Calculated properties

crystal & theory & base-10 logarithm of the hole concentration per cm³ & supersaturation (μ − μ$_{sat}$) [eV] \\
\hline
WS$_{2}$ (dopant: Nb, doping density: 10^20.6/cm³, growth: 850 °C at anion share 0.85) & HSE06 defect energies with mass action & 20.60 & 0.0697 \\